Computed values

Task: estimate the PBEsol result for RuPtNi2Ge2 [P4mm].
Answer: E_f -0.29 eV atom⁻¹

Task: estimate the r2SCAN result for ordered ZnS0.4Se0.2Te0.4 [R3m].
Answer: E_f -0.73 eV atom⁻¹

Task: estimate the PBEsol result for In2Ga3AlP2As4 [P1].
Answer: E_f -0.29 eV atom⁻¹

Task: estimate the SevenNet-0 (machine-learned potential) result for MgGa2GeN4 [Pm].
Answer: E_f -0.53 eV atom⁻¹

Q: What does SCAN give for La2YCd3 [P-3m1] (remark: doubtful: it includes the strain energy of another functional's geometry)?
A: The E_f is -0.43 eV atom⁻¹.

Q: What does r2SCAN give for MgBeGe2Sb4 [I-4]?
A: The E_f is -0.03 eV atom⁻¹.

Q: What does LDA give for Lu2NbPO8 [P-42m] (remark: doubtful: it includes the strain energy of another functional's geometry)?
A: The E_f is -3.38 eV atom⁻¹.

Q: What does MACE-MPA-0 (machine-learned potential) give for MgSn2Bi2 [Cmc2_1]?
A: The E_f is -0.01 eV atom⁻¹.

Q: What does HSE06 give for Ti4Ru3In [P4/mmm] (remark: doubtful: it includes the strain energy of another functional's geometry)?
A: The E_f is -0.65 eV atom⁻¹.

Q: What does r2SCAN+SOC give for TaMoPt2 [Cmmm] (remark: doubtful: it includes the strain energy of another functional's geometry)?
A: The E_f is -0.49 eV atom⁻¹.

Task: estimate the optB86b-vdW result for CaAuPtGe2 [I-4m2].
Answer: E_f -0.57 eV atom⁻¹

Q: What does MACE-MPA-0 (machine-learned potential) give for Zn5S3Se2 [C2]?
A: The E_f is -0.77 eV atom⁻¹.